DFT results

With PBEsol, we obtain for ordered LaCl1.5Br1.5 (Pm) a shortest bond length from Br to its first coordination sphere of 3.046 Å and a maximum first-shell Br–neighbour separation r_max of 3.691 Å.